Computed values

According to HSEsol, the (010) facet of magnesium vanadium oxide (Mg5VO6) (space group C2/m) (9.0 Å thin film) has a largest spin moment on one atom of 2.234 μB. According to HISS, intermetallic TiVRhGa (space group F-43m) has a largest spin moment on one atom of 2.606 μB. According to PBEsol, PdCuP2O7 (space group C2) (remark: not the ground state) has a largest spin moment on one atom of 0.654 μB. At the r²SCAN-L level, lithium cobalt oxide (Li3CoO) (space group R-3m) shows a largest spin moment on one atom of 2.019 μB.